First-principles data

Within PBE+D3(BJ), the BaZnAsF(100) surface (P4/nmm) (slab thickness = 4.2 Å) is found to have an ionization potential of 3.9 eV.